Computed values

Al4/Cu(111), lowest form found, unreacted with the surface | DFT-PBEsol (remark: the same calculation in r2SCAN+rVV10 missed its lab check; a larger cell may hold a lower, longer shape) | binding energy per atom relative to isolated adatoms (positive = bound): 0.33 eV | E_(N−1) + E_1 − E_N (adsorbed clusters and isolated adatom): 0.53 eV | energy per atom above the bulk-metal reference: 0.09 eV | E_b = (E_slab + n E_atom − E_cluster/slab)/n: 3.72 eV | E_2 + E_2 − E_N (adsorbed clusters, N the total number of atoms): 0.71 eV
Mo_3 cluster on the clean α-Al2O3(0001) surface, lowest form found, unreacted with the surface | r²SCAN+rVV10 (remark: this method missed its lab check; the flat form isn't level) | binding energy per atom relative to isolated adatoms (positive = bound): 1.79 eV | E_(N−1) + E_1 − E_N (adsorbed clusters and isolated adatom): 2.76 eV | energy per atom above the bulk-metal reference: 2.91 eV | E_b = (E_slab + n E_atom − E_cluster/slab)/n: 3.07 eV
Sb6/MoS2 monolayer, freestanding, with 1 in 16 top S atoms vacant, lowest form found, unreacted with the surface | HSE06+D3(BJ)//r²SCAN+rVV10 (remark: the same calculation in r2SCAN+rVV10 missed its lab check; each separated part has a vacancy of its own) | binding energy per atom relative to isolated adatoms (positive = bound): -0.97 eV | E_4 + E_2 − E_N (adsorbed clusters, N the total number of atoms): 0.11 eV
Ag_2 cluster on monolayer WS2, lowest form found, unreacted with the surface | r²SCAN+rVV10 (remark: this method missed its lab check) | binding energy per atom relative to isolated adatoms (positive = bound): 0.59 eV | E_(N−1) + E_1 − E_N (adsorbed clusters and isolated adatom): 1.18 eV | energy per atom above the bulk-metal reference: 1.88 eV | E_b = (E_slab + n E_atom − E_cluster/slab)/n: 1.30 eV
Ni3/H-Si(111), with one H on every top Si atom, lowest form found, including any reaction with the surface | r²SCAN+rVV10 (remark: this method missed its lab check; an atom lies within the surface; includes the cost of raising sunken adatoms to the surface; it reacts with the surface, and a lower structure may well be missing) | binding energy per atom relative to isolated adatoms (positive = bound): -0.01 eV
a 2-atom Mo cluster on α-cristobalite SiO2(101) with 2.4 OSiMe3 and 2.4 OH per nm², lowest form found, unreacted with the surface | rev-vdW-DF2 (remark: the same calculation in r2SCAN+rVV10 missed its lab check; an atom lies within the surface; may include a change of the surface itself; rests on an intact structure that is metastable against reacting with the surface) | binding energy per atom relative to isolated adatoms (positive = bound): 2.22 eV | E_(N−1) + E_1 − E_N (adsorbed clusters and isolated adatom): 4.43 eV
6-atom Cu cluster on the bare TaC(100) surface, lowest form found, unreacted with the surface | r²SCAN+rVV10 (remark: this method missed its lab check) | binding energy per atom relative to isolated adatoms (positive = bound): 0.89 eV | E_(N−1) + E_1 − E_N (adsorbed clusters and isolated adatom): 1.14 eV | energy per atom above the bulk-metal reference: 0.69 eV | E_b = (E_slab + n E_atom − E_cluster/slab)/n: 3.44 eV | E_4 + E_2 − E_N (adsorbed clusters, N the total number of atoms): 1.16 eV | E_3 + E_3 − E_N (adsorbed clusters, N the total number of atoms): 1.22 eV
a 4-atom Co cluster on bare θ-TaN(0001), ending in Ta, lowest form found, unreacted with the surface | DFT-PBEsol (remark: the same calculation in r2SCAN+rVV10 missed its lab check; its magnetic state differs between methods) | binding energy per atom relative to isolated adatoms (positive = bound): 0.00 eV | E_(N−1) + E_1 − E_N (adsorbed clusters and isolated adatom): 0.00 eV | energy per atom above the bulk-metal reference: 0.15 eV | E_b = (E_slab + n E_atom − E_cluster/slab)/n: 5.67 eV | E_2 + E_2 − E_N (adsorbed clusters, N the total number of atoms): 0.14 eV
a 2-atom Co cluster on monolayer 1T-HfS2, lowest form found, unreacted with the surface | rev-vdW-DF2 (remark: the same calculation in r2SCAN+rVV10 missed its lab check; rests on an intact structure that is metastable against reacting with the surface) | binding energy per atom relative to isolated adatoms (positive = bound): -0.15 eV | E_(N−1) + E_1 − E_N (adsorbed clusters and isolated adatom): -0.31 eV | energy per atom above the bulk-metal reference: 1.34 eV | E_b = (E_slab + n E_atom − E_cluster/slab)/n: 3.83 eV
Mo_2 cluster on monolayer MoSe2, lowest form found, unreacted with the surface | rev-vdW-DF2 (remark: the same calculation in r2SCAN+rVV10 missed its lab check; rests on an intact structure that is metastable against reacting with the surface) | binding energy per atom relative to isolated adatoms (positive = bound): 1.74 eV | E_(N−1) + E_1 − E_N (adsorbed clusters and isolated adatom): 3.48 eV | energy per atom above the bulk-metal reference: 3.88 eV | E_b = (E_slab + n E_atom − E_cluster/slab)/n: 2.88 eV
a 2-atom Ru cluster on Mo(110), with half a layer of O in threefold hollows (2×1), lowest form found, including any reaction with the surface | RPBE (remark: the same calculation in r2SCAN+rVV10 missed its lab check; may include a change of the surface itself; it reacts with the surface, and a lower structure may well be missing) | binding energy per atom relative to isolated adatoms (positive = bound): 0.63 eV | energy per atom above the bulk-metal reference: 1.19 eV | E_b = (E_slab + n E_atom − E_cluster/slab)/n: 4.78 eV
6-atom Ti cluster on the bare MgO(100) surface, lowest form found, unreacted with the surface | r²SCAN+rVV10 (remark: this method missed its lab check; the program warned about an electronic state) | binding energy per atom relative to isolated adatoms (positive = bound): 1.49 eV | E_(N−1) + E_1 − E_N (adsorbed clusters and isolated adatom): 1.83 eV | energy per atom above the bulk-metal reference: 1.85 eV | E_b = (E_slab + n E_atom − E_cluster/slab)/n: 3.02 eV | E_4 + E_2 − E_N (adsorbed clusters, N the total number of atoms): 2.51 eV | E_3 + E_3 − E_N (adsorbed clusters, N the total number of atoms): 3.23 eV
Mn4/W(110), lowest form found, unreacted with the surface | DFT-PBEsol (remark: the same calculation in r2SCAN+rVV10 missed its lab check) | binding energy per atom relative to isolated adatoms (positive = bound): 0.27 eV | E_(N−1) + E_1 − E_N (adsorbed clusters and isolated adatom): 0.33 eV | E_b = (E_slab + n E_atom − E_cluster/slab)/n: 4.18 eV | E_2 + E_2 − E_N (adsorbed clusters, N the total number of atoms): 0.41 eV
a 3-atom Ru cluster on bare Ge(100), with buckled dimers (p(2×2)), lowest form found, including any reaction with the surface | r²SCAN+rVV10 (remark: this method missed its lab check; an atom lies within the surface; may include a change of the surface itself; it reacts with the surface, and a lower structure may well be missing) | binding energy per atom relative to isolated adatoms (positive = bound): 1.68 eV
Ti4/Ru(0001), lowest form found, unreacted with the surface | r²SCAN+rVV10 (remark: this method missed its lab check) | binding energy per atom relative to isolated adatoms (positive = bound): -0.12 eV | E_(N−1) + E_1 − E_N (adsorbed clusters and isolated adatom): -0.33 eV | energy per atom above the bulk-metal reference: -0.88 eV | E_b = (E_slab + n E_atom − E_cluster/slab)/n: 5.76 eV | E_2 + E_2 − E_N (adsorbed clusters, N the total number of atoms): -0.21 eV
a 2-atom Cu cluster on β-Si3N4(0001) with 6.0 Si-H and 6.0 NH per nm², lowest form found, unreacted with the surface | r²SCAN+rVV10 (remark: this method missed its lab check) | binding energy per atom relative to isolated adatoms (positive = bound): 1.03 eV | E_(N−1) + E_1 − E_N (adsorbed clusters and isolated adatom): 2.07 eV | energy per atom above the bulk-metal reference: 2.21 eV | E_b = (E_slab + n E_atom − E_cluster/slab)/n: 1.93 eV
Ir3/Pt(111), lowest form found, unreacted with the surface | DFT-PBEsol (remark: the same calculation in r2SCAN+rVV10 missed its lab check) | binding energy per atom relative to isolated adatoms (positive = bound): 0.90 eV | E_(N−1) + E_1 − E_N (adsorbed clusters and isolated adatom): 1.50 eV | energy per atom above the bulk-metal reference: 1.89 eV | E_b = (E_slab + n E_atom − E_cluster/slab)/n: 6.48 eV
rhodium cluster (n = 3) on a bare monoclinic-phase HfO2(-111) substrate, lowest form found, unreacted with the surface | DFT-PBEsol (remark: the same calculation in r2SCAN+rVV10 missed its lab check; rests on an intact structure that is metastable against reacting with the surface) | binding energy per atom relative to isolated adatoms (positive = bound): 0.88 eV | E_(N−1) + E_1 − E_N (adsorbed clusters and isolated adatom): 0.99 eV
2-atom Ni cluster on the bare GaAs(110) surface, lowest form found, including any reaction with the surface | DFT-PBEsol (remark: the same calculation in r2SCAN+rVV10 missed its lab check; an atom lies within the surface; it reacts with the surface, and a lower structure may well be missing) | binding energy per atom relative to isolated adatoms (positive = bound): 0.01 eV | energy per atom above the bulk-metal reference: 0.83 eV | E_b = (E_slab + n E_atom − E_cluster/slab)/n: 4.62 eV
2-atom Ir cluster on the TiN(111) surface terminated with a monolayer of O substituting for the next N layer, lowest form found, unreacted with the surface | r²SCAN+rVV10 (remark: this method missed its lab check; rests on an intact structure that is metastable against reacting with the surface; an idealized termination) | binding energy per atom relative to isolated adatoms (positive = bound): 1.49 eV | E_(N−1) + E_1 − E_N (adsorbed clusters and isolated adatom): 2.98 eV | energy per atom above the bulk-metal reference: 4.46 eV | E_b = (E_slab + n E_atom − E_cluster/slab)/n: 3.12 eV
5-atom Ag cluster on the bare TiC(100) surface, lowest form found, unreacted with the surface | DFT-PBEsol (remark: the same calculation in r2SCAN+rVV10 missed its lab check) | binding energy per atom relative to isolated adatoms (positive = bound): 0.61 eV | E_(N−1) + E_1 − E_N (adsorbed clusters and isolated adatom): 0.84 eV | energy per atom above the bulk-metal reference: 0.67 eV | E_b = (E_slab + n E_atom − E_cluster/slab)/n: 2.42 eV | E_3 + E_2 − E_N (adsorbed clusters, N the total number of atoms): 1.08 eV
Rh_4 on clean β-Mo2N(001), lowest form found, unreacted with the surface | r²SCAN+rVV10 (remark: this method missed its lab check; the slab's magnetism may be an artefact) | binding energy per atom relative to isolated adatoms (positive = bound): 0.03 eV | energy per atom above the bulk-metal reference: 0.61 eV | E_b = (E_slab + n E_atom − E_cluster/slab)/n: 5.17 eV
a 4-atom Re cluster on graphene, lowest form found, unreacted with the surface | rev-vdW-DF2 (remark: the same calculation in r2SCAN+rVV10 missed its lab check) | binding energy per atom relative to isolated adatoms (positive = bound): 3.74 eV | E_(N−1) + E_1 − E_N (adsorbed clusters and isolated adatom): 5.25 eV | energy per atom above the bulk-metal reference: 4.14 eV | E_b = (E_slab + n E_atom − E_cluster/slab)/n: 3.94 eV | E_2 + E_2 − E_N (adsorbed clusters, N the total number of atoms): 4.17 eV
3-atom Mo cluster on the bare RuAl(110) surface, lowest form found, unreacted with the surface | r²SCAN+rVV10 (remark: this method missed its lab check; the program warned about an electronic state; the slab's magnetism may be an artefact) | binding energy per atom relative to isolated adatoms (positive = bound): 0.22 eV | E_(N−1) + E_1 − E_N (adsorbed clusters and isolated adatom): 0.54 eV | energy per atom above the bulk-metal reference: 1.24 eV | E_b = (E_slab + n E_atom − E_cluster/slab)/n: 4.74 eV
a 6-atom Ag cluster on bare wurtzite ZnO(10-10), lowest form found, unreacted with the surface | HSE06+D3(BJ)//r²SCAN+rVV10 (remark: the same calculation in r2SCAN+rVV10 missed its lab check) | binding energy per atom relative to isolated adatoms (positive = bound): 0.91 eV | E_b = (E_slab + n E_atom − E_cluster/slab)/n: 2.04 eV | E_4 + E_2 − E_N (adsorbed clusters, N the total number of atoms): 0.49 eV
a 5-atom Sb cluster on Ta(110), lowest form found, unreacted with the surface | RPBE (remark: the same calculation in r2SCAN+rVV10 missed its lab check) | binding energy per atom relative to isolated adatoms (positive = bound): -0.02 eV | E_(N−1) + E_1 − E_N (adsorbed clusters and isolated adatom): 0.03 eV | E_b = (E_slab + n E_atom − E_cluster/slab)/n: 3.98 eV | E_3 + E_2 − E_N (adsorbed clusters, N the total number of atoms): 0.02 eV
a 3-atom Ti cluster on bare RuO2(110), lowest form found, including any reaction with the surface | RPBE (remark: the same calculation in r2SCAN+rVV10 missed its lab check; it reacts with the surface, and a lower structure may well be missing; the slab's magnetism may be an artefact) | binding energy per atom relative to isolated adatoms (positive = bound): 1.15 eV | energy per atom above the bulk-metal reference: -3.92 eV | E_b = (E_slab + n E_atom − E_cluster/slab)/n: 8.73 eV
a 3-atom Ir cluster on bare WC(0001), ending in W, lowest form found, unreacted with the surface | DFT-PBEsol (remark: the same calculation in r2SCAN+rVV10 missed its lab check) | binding energy per atom relative to isolated adatoms (positive = bound): 0.21 eV | E_(N−1) + E_1 − E_N (adsorbed clusters and isolated adatom): 0.59 eV | energy per atom above the bulk-metal reference: 0.06 eV | E_b = (E_slab + n E_atom − E_cluster/slab)/n: 8.32 eV
In_5 cluster on monolayer WSe2, lowest form found, unreacted with the surface | rev-vdW-DF2 (remark: the same calculation in r2SCAN+rVV10 missed its lab check; a larger cell may hold a lower, longer shape) | binding energy per atom relative to isolated adatoms (positive = bound): 0.69 eV | E_(N−1) + E_1 − E_N (adsorbed clusters and isolated adatom): 0.72 eV | E_b = (E_slab + n E_atom − E_cluster/slab)/n: 1.63 eV | E_3 + E_2 − E_N (adsorbed clusters, N the total number of atoms): 1.64 eV
3-atom Bi cluster on the bare (001) surface of tetragonal, β-Mo2N-type W2N, lowest form found, unreacted with the surface | r²SCAN+rVV10 (remark: this method missed its lab check; the slab's magnetism may be an artefact; the surface is metastable, as it has a lower form) | binding energy per atom relative to isolated adatoms (positive = bound): -0.58 eV | E_b = (E_slab + n E_atom − E_cluster/slab)/n: 4.01 eV
a 4-atom Cu cluster on bare GaN(10-10), lowest form found, unreacted with the surface | HSE06+D3(BJ)//r²SCAN+rVV10 (remark: the same calculation in r2SCAN+rVV10 missed its lab check; the flat form isn't level) | binding energy per atom relative to isolated adatoms (positive = bound): 0.58 eV | E_b = (E_slab + n E_atom − E_cluster/slab)/n: 2.73 eV | E_2 + E_2 − E_N (adsorbed clusters, N the total number of atoms): 0.67 eV
Co2/Ti(0001), lowest form found, unreacted with the surface | DFT-PBEsol (remark: the same calculation in r2SCAN+rVV10 missed its lab check; includes a change of the slab's own moment; the program warned about an electronic state; the slab's magnetism may be an artefact; its magnetic state differs between methods) | binding energy per atom relative to isolated adatoms (positive = bound): -0.02 eV | E_(N−1) + E_1 − E_N (adsorbed clusters and isolated adatom): -0.03 eV | energy per atom above the bulk-metal reference: 0.06 eV | E_b = (E_slab + n E_atom − E_cluster/slab)/n: 5.76 eV